Computed values

Na<sub>3</sub>CuGeSi<sub>3</sub> in Pmn2<sub>1</sub>, orthorhombic by DFT (r2SCAN) → theoretical bandgap energy 0.0 eV